{"compound": "Sc3Ru2Al(110) surface", "space_group": "P4/mmm, #123", "system": "9.1 Å film", "method": "PET-MAD-S 1.6 (machine-learned potential)", "surface energy σ [J m⁻²]": 1.92}
{"compound": "Hf2Rh", "space_group": "Fd-3m", "system": "neutral Rh vacancy, 24-atom cell", "method": "r2SCAN+SOC", "density of states within about 0.4 eV of the Fermi energy [states/eV per atom]": 0.836}
{"compound": "MoRh2Al", "space_group": "P4/mmm", "system": "(110) surface, 7.9 Å film", "method": "HSE06", "remark": "doubtful: it includes the strain energy of another functional's geometry", "surface energy σ [J m⁻²]": 2.63}
{"compound": "MgLa2HfO6", "space_group": "P2_1/c, #14", "method": "PBEsol", "theoretical widest band gap in the vicinity of the Fermi level [eV]": 4.383, "theoretical HOMO-LUMO gap [eV]": 4.383}
{"compound": "ScCuGe", "space_group": "P-62m", "system": "(10-10) surface, 11.1 Å film", "method": "HISS", "work function φ [eV]": 3.01}
{"compound": "4H-germanium carbide", "system": "point defect V(Ge)⁰ (site 1 of 2), 32-atom cell", "method": "LDA", "remark": "doubtful", "total spin magnetic moment of the cell [μB]": 0.438, "max. atomic spin moment ms [μB]": 0.124}
{"compound": "Mo2Co3RhCu2", "space_group": "C222, #21", "method": "PBEsol", "remark": "doubtful: it relaxed to a cell whose proportions differ from the given one's by over 8%", "bulk modulus K [GPa]": 264}
{"compound": "K2RuBr6", "space_group": "C2/m, #12", "system": "point defect H(i)⁰, 36-atom cell, from the pure elements", "method": "HSE06", "remark": "doubtful: it includes the strain energy of another functional's geometry", "ΔEf [eV]": 0.14}
{"compound": "NaYSSe(11-20) surface", "space_group": "R3m, #160", "system": "6.0 Å film", "method": "LDA", "IP [eV]": 4.52}
{"compound": "Ta3Cr", "space_group": "P4/mmm", "system": "(110) surface, 8.9 Å film", "method": "HSE06", "work function φ [eV]": 4.77}
{"compound": "Zr2Ti2CN3", "space_group": "R3m, #160", "method": "PBEsol", "formation enthalpy [eV per atom]": -1.67}
{"compound": "Ag4BiSb", "space_group": "F-43m, #216", "system": "point defect Sn(Bi), 1 in 4", "method": "r2SCAN+SOC", "remark": "doubtful", "density of states within about 0.4 eV of the Fermi energy [states/eV per atom]": 0.372}
{"compound": "LaRhNiGa2(100) surface", "space_group": "P4/nmm, #129", "system": "6.4 Å film", "method": "PBEsol", "work function φ [eV]": 3.82}
{"compound": "wurtzite InN", "space_group": "P63mc", "system": "As substituting for In, 1 in 24", "method": "PBEsol", "theoretical HOMO-LUMO gap [eV]": 0.000}
{"compound": "BaNb2O6", "space_group": "Pbam", "system": "Re substituting for Nb, 1 in 8", "method": "DD-RSH-CAM", "theoretical HOMO-LUMO gap [eV]": 2.663, "total spin magnetic moment of the cell [μB]": 2}
{"compound": "Mg12PtIn3", "space_group": "P4/mmm", "system": "neutral Pt interstitial, 32-atom cell, from the pure elements", "method": "HSE06", "remark": "doubtful: it includes the strain energy of another functional's geometry", "ΔEf [eV]": -0.81}